Calculated properties

crystal  symmetry  system  theory  remark  result  observed
VTeS  P2/m  spins ferromagnetic  rVV10  -  D(E) averaged from about 0.4 eV below to about 0.4 eV above E_F 0.690 states/eV per atom; near-E_F spin polarization 14.21 %; largest atomic spin magnetic moment 1.058 Bohr magnetons  -
MgV5O12  C2  +2% uniaxial strain along [100]  HSE06  -  volume per atom 13.7 Å³/atom  -
bcc Ag  -  at 2.5 GPa  r2SCAN  -  lattice constant a 3.242 Å; ρ_calc 10.51 g/cc; average distance from each atom to its closest neighbor 2.808 Å; distance from silver to the closest atom in its first coordination shell 2.808 Å; largest Ag–ligand distance in the first coordination shell 2.808 Å; relative volume variation -2.303 %  Ag (phase not stated) at ambient pressure: density = 10.5 g/cm³ (293 K, cubic)
Ta2SC  P6_3/mmc  -  r2SCAN  -  D(E) averaged from about 0.2 eV below to about 0.2 eV above E_F 0.386 states/eV per atom  -
SnSb3  R-3m  -1% uniaxial strain along [11-20]  r2SCAN  -  volume per atom 30.6 Å³/atom  -
BaTiSb2  Cmcm  -  r2SCAN  -  volume per atom 31.9 Å³/atom  -
Mo4AuGeC2  P-6m2  -2.4% uniaxial strain along [11-20]  HSE06  -  calculated bandgap energy 0.00 eV  -
CaMg5Se6  C2/m  +1.6% biaxial strain in the (100) plane, other dimensions held  WC  -  conduction-band effective mass 0.34 m_e  -
Ta3VMn4Co8  Pm-3m  +1% biaxial strain in the (111) plane  r2SCAN  -  D(E) averaged from about 0.4 eV below to about 0.4 eV above E_F 0.463 states/eV per atom; near-E_F spin polarization 72.84 %; largest atomic spin magnetic moment 3.581 Bohr magnetons  -
MnSbS2Br  C2/m  -2% biaxial strain in the (001) plane  HSEsol  -  magnetic moment 1.00 μB/atom  -
NbWCo9Cu  R3m  -  HSE06  doubtful: the cell isn't fully relaxed  calculated bandgap energy 0.00 eV  -
AgCdAsS4  I-4  -  r2SCAN+D3(BJ)  -  direction-averaged hole mass m_h (harmonic mean) 0.854 m_e  -
Co2Ag3Al2  C2/m  -0.8% biaxial strain in the (001) plane  PBEsol  -  volume per atom 13.9 Å³/atom  -
La4Al3  R-3  -  r2SCAN+SOC  -  formation energy from the elements -0.32 eV/atom  -
Mn5Fe2Ni7  P4/mmm  +2.4% biaxial strain in the (001) plane  SevenNet-l3i5 (machine-learned potential)  -  strain energy 6.023 meV/atom; average in-plane stress (tensile positive) 3.470 GPa  -
Ru3Co2Al5  R-3m  at 12 GPa  PET-OMat-S (machine-learned potential)  -  volume per atom 12.1 Å³/atom  -
In2Se3  R-3m  on the lattice of In2S3  vdW-DF  -  D(E) averaged from about 0.2 eV below to about 0.2 eV above E_F 0.142 states/eV per atom  -
Ta5CoSi2  P-4m2  -  LAK  -  D(E) averaged from about 0.2 eV below to about 0.2 eV above E_F 0.579 states/eV per atom  -
Be2AlGaSi2N6  P1  -  r2SCAN  -  formation energy from the elements -1.31 eV/atom  -
LuTaO4  Cmc21  -  r2SCAN  -  direction-averaged hole mass m_h (harmonic mean) 1.836 m_e  -
Ga3AsTe3  R3m  at 1.5 GPa  HSE06  -  D(E) averaged from about 0.2 eV below to about 0.2 eV above E_F 0.215 states/eV per atom  -
BaNi3  R-3m  -1.5% biaxial strain in the (0001) plane  r2SCAN  -  (0001) out-of-plane strain 0.549 %  -
La4Ge2SSe  Imma  Imma order with 62% unlike pairs  MACE-MPA-0 (machine-learned potential)  -  incompressibility 61 GPa  -
C18H12Cl4  P-1  -  rVV10  doubtful: the cell isn't fully relaxed  conduction-band effective mass 0.59 m_e  -